Formula  System  Theory  Remark  Result
the reaction CoH(PF3)4* → Co(PF3)4* + H* on Co/Si-terminated CoSi(100) precovered with 12.8 Si per nm²  1.56 nm² cell  optB88-vdW//rev-vdW-DF2  this method puts whole depositions too far uphill  reaction energy at infinite separation of the adsorbed species -1.04 eV
CH₃CH₂I(ads) → CH₂CH₂I(ads) + H(ads) on Ru(0001) at a PF₃ precoverage of 2.9 nm⁻²  1.02 nm² cell  r2SCAN+rVV10//rev-vdW-DF2  not checked against measurements; an adsorbed state may be short-lived  reaction energy at infinite separation of the adsorbed species -0.23 eV
the reaction Al(CH3)Cl* → Al(CH3)* + Cl* on Al/Ru-terminated RuAl(110)  -  rev-vdW-DF2  this method puts whole depositions too far uphill  reaction energy at infinite separation of the adsorbed species -0.10 eV
elementary step cyclo[CCHCHCHCH]* + O* -> cyclo[CCCHCHCH]* + OH* on the Ir(100) surface  -  RPBE//rev-vdW-DF2  not checked against measurements  reaction energy at infinite separation of the adsorbed species -0.15 eV
TaNBr₄* → TaBr₄* + N* on ε-TaN(101̄1) (N-terminated)  -  RPBE//rev-vdW-DF2  this method puts whole depositions too far uphill  reaction energy at infinite separation of the adsorbed species 0.32 eV
amorphous As2Se3  reaction As-Se + HF → As-F + H-Se of one molecule with one As-Se bond, at one 2.49 Å bond picked for a low transition state, with the attacked As bonded to 3 Se, and the leaving Se to 2 As at an angle of 90° to the bond  rev-vdW-DF2 on r2SCAN+rVV10 geometries  the same calculation in r2SCAN+rVV10 missed its lab check on reaction energies; a learned potential made the glass  ΔE_rxn (vs. free molecule + empty glass, negative = favourable) 0.31 eV
β-Si₃N₄(0001) surface with 6.0 NH₂/nm² and 6.0 NH/nm²  reaction N-H* + SiMe2Cl2 → N-SiMe2Cl* + HCl (first ligand exchange), 1.50 nm² cell  HSE06-D3(BJ)//r2SCAN+rVV10 with a CCSD(T) cluster correction  not checked against measurements; other bonds change too  E(separated products) − E(separated reactants) -0.15 eV; energy change on going from infinitely separated reactants to surface-bound products, before any desorb -1.07 eV; gaseous product desorption energy 0.93 eV
the reaction Zr(C2H5)CpCl2* → Zr(C2H4)CpCl2* + H* on Al-terminated D023-ZrAl3(110)  -  optB88-vdW//rev-vdW-DF2  this method puts whole depositions too far uphill; a bond is so stretched that an adsorbate may be little more than its pieces  reaction energy at infinite separation of the adsorbed species -0.04 eV
otherwise clean Si(001)-2×1 with rebonded SB steps  reaction CH3* + H* → CH4(g) (recombinative desorption) at two neighbouring rebonded atoms at a step's foot (Ge-CH3 and Ge-H), 4.73 nm² cell  HSE06-D3(BJ)//r2SCAN+rVV10  not checked against measurements; a structure isn't fully relaxed; other bonds change too; the steps were kept buckled, though a level form with spins is lower in some methods  reaction energy with products at infinite separation 1.09 eV; product desorption energy 0.01 eV
AlH(CH₃)₂* → AlH(CH₃)* + CH₃* over CoAl(110) terminated by Al and Co, Cl precoverage 6.6 nm⁻²  0.91 nm² cell  rev-vdW-DF2  this method puts whole depositions too far uphill; a bond is so stretched that an adsorbate may be little more than its pieces; an adsorbed state may be short-lived  reaction energy at infinite separation of the adsorbed species -0.24 eV
reaction Al(hfac)Cl2* → AlCl2* + hfac* on Al/Cu-terminated η2-CuAl(001) (axes b < c < a)  hfac: hexafluoroacetylacetonate  rev-vdW-DF2  this method puts whole depositions too far uphill  reaction energy at infinite separation of the adsorbed species 0.75 eV
otherwise bare In₀.₅Ga₀.₅As(110)  reaction H* + H* → H2(g) (recombinative desorption) at two bonded surface atoms (Ga-H and As-H), 1.46 nm² cell  rev-vdW-DF2//r2SCAN+rVV10  not checked against measurements; one random arrangement of the alloy  reaction energy with products at infinite separation -0.08 eV; ΔEr to the adsorbed product state, prior to desorption -0.14 eV; product desorption energy 0.06 eV
reaction Hf(CH3O)(MeCp)2(NH)* → Hf(CH3O)(MeCp)2* + NH* on Hf/N-terminated HfN(100)  -  RPBE//rev-vdW-DF2  this method puts whole depositions too far uphill  reaction energy at infinite separation of the adsorbed species 0.86 eV
biaxially strained GaAs(110) (−1.5% in plane, otherwise clean)  reaction H* + H* → H2(g) (recombinative desorption) at two bonded surface atoms (Ga-H and As-H), 1.31 nm² cell  ωB97M-V//r2SCAN+rVV10  not checked against measurements  reaction energy with products at infinite separation 0.21 eV; ΔEr to the adsorbed product state, prior to desorption 0.10 eV; product desorption energy 0.11 eV
SiHCl₃* → SiHCl₂* + Cl* on the Si-terminated Mo₃Si(110) surface with 3.0 CO/nm² preadsorbed  1.35 nm² cell  optB88-vdW//rev-vdW-DF2  not checked against measurements  reaction energy at infinite separation of the adsorbed species -0.80 eV
MgSiO₃ in the amorphous state  reaction Si-O + H2 → Si-H + H-O of one molecule with one Si-O bond, at one 1.63 Å bond picked as typical, with the attacked Si bonded to 4 O, and the leaving O to 1 Si and 2 Mg at angles of 117° and 125° to the bond  rev-vdW-DF2 on r2SCAN+rVV10 geometries  the same calculation in r2SCAN+rVV10 missed its lab check on reaction energies; a learned potential made the glass; other bonds change too; the search is unsure in glasses with a metal  ΔE_rxn (vs. free molecule + empty glass, negative = favourable) 1.85 eV